First-principles data

MPB, on r²SCAN with the gap of HSE06 gives hexagonal InGaO3 a smallest centre-to-centre separation of a waveguide pair at λ = 1550 nm of 2685 nm.